First-principles data

Formula; Symmetry; Case; Functional; Remark; Result; experiment
CTiV; P3m1; -; optB88-vdW; doubtful: it includes the strain energy of another functional's geometry; formation energy -0.61 eV/atom; -
BrN2O; R-3m; -; SevenNet-l3i5 (machine-learned potential); doubtful: it includes the strain energy of another functional's geometry; formation energy 1.90 eV/atom; -
Mo3S8W; Imm2; [001] axis strained uniaxially by -1%; GFN1-xTB (tight binding); doubtful: it relaxed to a cell whose proportions differ from the given one's by over 8%; "energy relative to the unstrained cell 0.849 meV/atom; uniaxial stress, positive in tension -1.560 GPa"; -
Cu2SnF6; P-31m; -; GGA-PBE; -; formation energy -1.75 eV/atom; -
calcite-type gallium borate; -; (0001) biaxial strain, ε = +1.2%; LDA; -; calculated smallest direct gap 3.846 eV; -
La4Zr3O12; R-3; +1.6% biaxial strain in the (10-10) plane; GGA-PBE; -; "energy relative to the unstrained cell 4.433 meV/atom; mean in-plane stress, positive in tension 3.326 GPa"; -
Cr2O7Rh2; Fd-3m; -; r²SCAN; -; largest spin moment on one atom 2.620 μB; -
MoSi6TiW; Fmm2; -; GGA-PBEsol; -; calculated band gap 0.00 eV; -
Ba3Sn2; P43212; [001] axis strained uniaxially by -1%; PBE+D3(BJ); doubtful: the k-points may have missed a band edge, or a crossing of bands; electron effective mass 1.35 m_e; -
Ni3PdSi4; Pm; -; GGA-PBEsol; -; "shortest distance from Pd to its first shell of neighbours 2.357 Å; longest distance from Pd to its first shell of neighbours 2.736 Å"; -
Mo6Ti; Fmmm; (010) biaxial strain, ε = -2.4%; GGA-PBEsol; -; "longest distance from Mo to its first shell of neighbours 2.744 Å; strain normal to the (010) plane 2.250 %"; -
Sc2Se2Te; -; nanosheet; HSE03; -; calculated band gap 1.07 eV; -
15R-zinc sulfide; -; input structure: variant 2 in space group R3m; GGA-PBEsol; -; formation energy -0.91 eV/atom; ZnS (phase not stated): formation enthalpy -206 kJ/mol (298 K)
F4KNaNi; Fmm2; (001) biaxial strain, ε = -0.5%; r²SCAN; -; "largest spin moment on one atom 1.700 μB; energy relative to the unstrained cell 0.454 meV/atom; mean in-plane stress, positive in tension -0.690 GPa"; -
Cd6S3Se2Te; Cm; [001] axis strained uniaxially by -1.5%; HSE06@PBE; -; calculated band gap 1.34 eV; -
Fe6CoNi; P4/mmm; on the lattice of Fe6PtNi; GGA-PBE; -; "mean distance to the nearest neighbour 2.523 Å; mean distance from the Co site to its 14 nearest neighbours 2.689 Å"; -